DFT results

[DFT (r2SCAN)] Ge2SeS, sheet (remark: doubtful: it includes the strain energy of another functional's geometry): formation energy = -0.12 eV per atom
[DFT (PBE)] monoclinic Ni2PtCoSi4 (#6): lattice constant a = 5.240 Å, lattice constant b = 3.379 Å, lattice constant c = 5.831 Å, density = 7.781 g/cm³, mean distance to the nearest neighbour = 2.314 Å, β of the conventional cell = 90.15 °
[DFT (PBE)] tetragonal ordered Hf0.25Zr0.75O2 (#115): volume = 11.5 Å³ per atom
[PBE+D3(BJ)] hexagonal InBNP (#187): density = 4.163 g/cm³, mean distance to the nearest neighbour = 1.970 Å, lattice constant a = 3.413 Å, lattice constant c = 6.748 Å, mean distance from the In site to its 3 nearest neighbours = 1.970 Å